Simulation summary

r2SCAN+rVV10 gives RbCe2SbS8 (Cm, No. 8) a nearest neighbours (S–S) of 2.06 Å, a nearest neighbours (Sb–S) of 2.44 Å, a nearest neighbours (Ce–S) of 2.73 Å and a nearest neighbours (Rb–S) of 3.24 Å. r2SCAN gives beta-FeB (Pnma) a formation energy of -0.2 eV/atom. As measured, it has a formation enthalpy of -71.1 kJ/mol (orthorhombic, 298.15 K).